According to r²SCAN, tetragonal La2IrPdAu (P4/nmm) has a mean Bader charge on lanthanum atoms of 1.52 e, a mean Bader charge on iridium atoms of -1.66 e, a mean Bader charge on palladium atoms of -0.38 e and a mean Bader charge on gold atoms of -1.01 e.

At the r²SCAN level, monoclinic Sc8RuGa2 (C2/m) shows a mean Bader charge on scandium atoms of 1.18 e, a mean Bader charge on ruthenium atoms of -4.02 e and a mean Bader charge on gallium atoms of -2.71 e.

According to r2SCAN+rVV10, triclinic C20H32Cl2MnN4O12 (P-1) has a mean Bader charge on nitrogen atoms of -0.72 e, a mean Bader charge on hydrogen atoms of 0.38 e, a mean Bader charge on manganese atoms of 1.60 e, a mean Bader charge on carbon atoms of 0.17 e, a mean Bader charge on oxygen atoms of -1.07 e and a mean Bader charge on chlorine atoms of -0.76 e.

At the r²SCAN level, tetragonal BaRuAuP (P4/nmm) shows a mean Bader charge on barium atoms of 1.30 e, a mean Bader charge on ruthenium atoms of -0.13 e, a mean Bader charge on gold atoms of -0.52 e and a mean Bader charge on phosphorus atoms of -0.66 e.

According to r²SCAN, La4PdSn (P21/m) has a mean Bader charge on lanthanum atoms of 0.92 e, a mean Bader charge on palladium atoms of -1.83 e and a mean Bader charge on tin atoms of -1.84 e.

At the r2SCAN+U level, BaNpTcO6 (P312) shows a mean Bader charge on barium atoms of 1.70 e, a mean Bader charge on neptunium atoms of 2.77 e, a mean Bader charge on technetium atoms of 2.13 e and a mean Bader charge on oxygen atoms of -1.10 e.

According to r²SCAN, orthorhombic Cu3Ga (Imm2) has a mean Bader charge on copper atoms of -0.07 e and a mean Bader charge on gallium atoms of 0.20 e.

At the r²SCAN level, monoclinic Pt5Ge2 (C2/c) shows a mean Bader charge on platinum atoms of -0.34 e and a mean Bader charge on germanium atoms of 0.85 e.